Calculated properties

vdW-DF-C09 gives a neutral Te interstitial in zinc telluride (P6$_{3}$mc, #186) (supercell of 36 atoms, under tellurium-rich conditions) (remark: doubtful: it includes the strain energy of another functional's geometry) a defect formation enthalpy ΔH$_{f}$ of 2.7 eV.
PBE+D3(BJ) gives a neutral Sr interstitial in strontium dibromide (Pnma, #62) (supercell of 24 atoms, under bromine-rich conditions) (remark: doubtful: it includes the strain energy of another functional's geometry) a defect formation enthalpy ΔH$_{f}$ of 8.6 eV.
PET-OMat-S (machine-learned potential) predicts that a neutral As vacancy in cubic gallium monoarsenide (supercell of 32 atoms, under arsenic-rich conditions) has a defect formation enthalpy ΔH$_{f}$ of 3.0 eV.
DFT-PBE gives a neutral Se-on-Te antisite (site 2 of 4) in Zn3SeTe2 (P3m1) (36-atom cell, from the pure elements) (remark: doubtful: it includes the strain energy of another functional's geometry) a defect formation enthalpy ΔH$_{f}$ of -0.5 eV.
PBE+D3 gives a neutral As vacancy (site 2 of 2) in Ga$_{4}$PAs$_{3}$ (I$\bar{4}$2m, #121) (pure-element reservoirs, 32-atom supercell) (remark: doubtful: it includes the strain energy of another functional's geometry) a defect formation enthalpy ΔH$_{f}$ of 3.2 eV.
DFT-r2SCAN gives a neutral Pt vacancy in MoPt2-type WPt$_{2}$ (supercell of 27 atoms, under platinum-rich conditions) a defect formation enthalpy ΔH$_{f}$ of 2.4 eV.
DFT (LDA) predicts that a neutral Li vacancy in Li2Mg4PtNi (R-3m) (32-atom cell, from the pure elements) (remark: doubtful: it includes the strain energy of another functional's geometry) has a defect formation enthalpy ΔH$_{f}$ of 0.8 eV.
DFT-PBEsol gives a neutral Mn vacancy in MnFe6Co (Amm2) (32-atom cell, from the pure elements) a defect formation enthalpy ΔH$_{f}$ of 2.2 eV.
DFT-PBE predicts that a neutral Li interstitial in hexagonal diamond elemental silicon (pure-element reservoirs, 36-atom supercell) (remark: doubtful: it includes the strain energy of another functional's geometry) has a defect formation enthalpy ΔH$_{f}$ of 0.3 eV.
r2SCAN+rVV10 predicts that a neutral lattice vacancy (site 1 of 2) in 4H-germanium (P6$_{3}$/mmc, #194) (pure-element reservoirs, 72-atom supercell) (remark: doubtful: it includes the strain energy of another functional's geometry) has a defect formation enthalpy ΔH$_{f}$ of 2.6 eV.
PET-OMAD-S (machine-learned potential) gives a neutral Al vacancy (next to 8 Al, 3 Nb and 1 Ta) in TaNbAl$_{6}$ (C2/m, #12) (pure-element reservoirs, 24-atom supercell) a defect formation enthalpy ΔH$_{f}$ of 2.1 eV.
DFT-r2SCAN gives a neutral Te-on-Mo antisite defect in TiMoS$_{3}$Te (P3m1, #156) (pure-element reservoirs, 24-atom supercell) (remark: doubtful: it includes the strain energy of another functional's geometry) a defect formation enthalpy ΔH$_{f}$ of 5.2 eV.